Calculated properties

Crystal, Symmetry, System, Functional, Remark, Result
Ir(111) slab with an adatom, -, "reaction IrCl2* + CO(g) → IrCl2(CO)* at the added Ir atom (originally bonded to 3 Ir), 1.59 nm² cell", RPBE//r²SCAN+rVV10, not checked against measurements; a state may be metastable, reaction energy for uptake of the ligand -1.89 eV
isolated Ar⁰–In⁰ atom pair, -, "lowest electronic state found, relative to the separate atoms", scalar-relativistic LDA, not checked against measurements, pair interaction energy at an interatomic distance of 0.6 Å 931.4 eV; pair interaction energy at an interatomic distance of 0.7 Å 549.9 eV; pair interaction energy at an interatomic distance of 0.8 Å 331.9 eV; pair interaction energy at an interatomic distance of 0.9 Å 209.8 eV; pair interaction energy at an interatomic distance of 1 Å 138.3 eV; pair interaction energy at an interatomic distance of 1.1 Å 93.74 eV
Ti8C5, R-3m, -, r²SCAN+rVV10//rev-vdW-DF2, not checked against measurements, E_f -0.88 eV per atom
polar Pca2₁ Hf0.5Zr0.5O2 containing Be on 3.12% of cation sites together with compensating O-site vacancies on 1.56% of O sites, -, "(111) film at -2% biaxial strain, one quasi-random Zr16Hf15BeO63 cell, single domain, axis 1 the long one and 3 along the polarization as counted from fluorite", GGA-PBEsol, not checked against measurements, piezoelectric stress coefficient e33 -1.70 C m⁻²; piezoelectric stress coefficient e31 -1.20 C m⁻²; piezoelectric stress coefficient e32 -1.65 C m⁻²; piezoelectric stress coefficient e15 -0.20 C m⁻²; piezoelectric stress coefficient e24 0.73 C m⁻²
rutile modification of TiO2, -, "(111) film at -3% biaxial strain, space group Cm, the ideal rutile cell's axes a ≤ b, single domain at 0 K and fixed strain", DFT-LDA, "the same calculation in r2SCAN+rVV10 missed its lab check; a very soft mode makes the permittivity uncertain normal to the film; functionals disagree over twofold along one direction; functionals disagree on how polar it is; the cell is polar, so this may be a frozen ferroelectric's response; undoped rutile TiO2 comes out much too soft", static relative permittivity εr (lowest principal value) 81.2; second-largest principal static dielectric constant 137; static relative permittivity εr (maximum principal value) 1160
B2 ScIr, Pm-3m, r2SCAN structure, r²SCAN with spin–orbit coupling + Boltzmann transport with a constant relaxation time, the same calculation in r2SCAN missed its lab check on Hall coefficients for a constant mean free path, "ordinary RH (295 K, B → 0) 16.5 ×10⁻¹⁰ m³/C"
Cl-passivated Si(001)-(2×1), -, "reaction GeH4(g) + Cl* → H* + GeH3Cl(g) (exchange with a surface group; the two bonds swap partners) at a surface Ge atom next to Ge, 2.36 nm² cell", r²SCAN+rVV10, not checked against measurements, "adsorption energy before reaction (negative if bound) -0.14 eV; net reaction energy including product desorption, from separated reactants to separated products 0.01 eV; ΔE_rxn from the separated reactants to the adsorbed products, prior to desorption 0.05 eV; desorption energy E_des (gaseous product) -0.04 eV"
"dissociative ionization of gaseous ZrCl3(NSi2H6) by electron impact to give rearranged ZrCl2(NSi2H6)⁺, neutral Cl and 2 outgoing electrons", -, -, r²SCAN-D4//ωB97X-D3(BJ), not checked against measurements, 0 K thermochemical limit for the reaction 11.43 eV
underdense amorphous InGaZnO4 of density 5.53 g/cm³, -, "Ga atom (bonded to 4 O; 2.51 Å from the defect) at an O vacancy holding two H (charge +2; as one H on metal and a hydroxyl; the missing O was bonded to 1 In and 2 Ga; nearest metals Ga at 1.7 Å, In at 2.2 Å, Ga at 2.5 Å, Zn at 3.0 Å and Ga at 3.5 Å)", r²SCAN, "not checked against measurements; a learned potential made the glass; without the cell's charged background, about 0.2 eV higher per unit of positive charge; with the core hole its sign may differ", "initial-state contribution to the Ga 1s binding energy shift from the average over Ga atoms in the defect-free film 0.18 eV; Ga 1s binding energy shift in the initial-state approximation, relative to the same atom without the defect 0.25 eV"
non-crystalline In2O3, -, "O atom (bonded to 4 In; 2.67 Å from the defect) at interstitial H (charge -1; as H on metal; nearest metals In at 1.8 Å, In at 1.9 Å, In at 2.8 Å, In at 2.9 Å and In at 3.5 Å)", HSE06 on r²SCAN geometries, such values missed their lab check; a learned potential made the glass; usually not the lowest form at this charge, ¹⁷O quadrupolar coupling constant C_Q 2.61 MHz
SrTiO3 in the perovskite structure with 1 vacant Ti site and 2 vacant O sites for every 4 formula units, -, "lowest arrangement found, stress-free, space group P1", HSE06 on r²SCAN+rVV10 geometries, not checked against measurements, calculated electronic band gap 3.88 eV
single Cu atom on unsupported pristine trigonal-prismatic (1H) monolayer WSe2 at 2% equibiaxial tensile strain, -, -, HSE06+rVV10 on r²SCAN+rVV10 geometries, the same calculation in r2SCAN+rVV10 missed its lab check, "binding energy at the global-minimum site with respect to the free atom, positive if bound 1.04 eV; energy at the penetration transition state, referenced to the free atom 0.63 eV"
boron nitride (BN), F-43m, "V_{N}–C_{B} center, in its lowest form at each charge", r²SCAN, not checked against measurements, "min eig(Pij), elastic dipole tensor, q = +1, EF − E_VBM = 0 (positive for expansion) -9.3 eV; elastic dipole tensor, middle principal component, q = +1, EF at VBM, positive if the defect expands the lattice -9.3 eV; most positive principal value of the elastic dipole tensor for charge state +1, Fermi level pinned at the VBM (positive for an expansive defect) 7.8 eV"
single Cu atom on freestanding 1T-SnS2 monolayer with one S vacancy in the top S layer, -, -, rev-vdW-DF2 on r²SCAN+rVV10 geometries, not checked against measurements, "Ea for penetration of the sheet from above, from the landing site 1.29 eV; energy barrier for penetration through the sheet from below, measured from the landing site 1.94 eV"
reaction Al(hfac)(CH3)2* → Al(CH3)2* + hfac* on Al-terminated θ-CuAl2(001), -, hfac: hexafluoroacetylacetonate, harmonic transition-state theory on r²SCAN+rVV10//rev-vdW-DF2, the same calculation in rev-vdW-DF2 missed its lab check on barriers, "log₁₀ of the forward rate constant kf (s⁻¹) at 200 °C 6.3; log₁₀ of the forward rate constant kf (s⁻¹) at 300 °C 7.5; log₁₀ of the forward rate constant kf (s⁻¹) at 400 °C 8.3; log10 γ at 300 °C, γ = reaction probability per gas-surface collision 0.0"
a-Si3N4 surface bearing 4.3 NH2 groups and 4.3 NH groups per nm², -, "reaction N-H* + SiH3(NiPr2) → N-SiH2(NiPr2)* + H2 (SiH3(NiPr2) = (diisopropylamino)silane), 1.16 nm² cell", rev-vdW-DF2//r²SCAN+rVV10, r2SCAN+rVV10 missed its lab check on barriers; a lower path may exist; its edge-sharing tetrahedra may be unusually reactive; one patch of a glass that a learned potential made; the slab has a lower form, activation energy from the adsorbed state 1.28 eV; ETS − E(separated reactants) 0.68 eV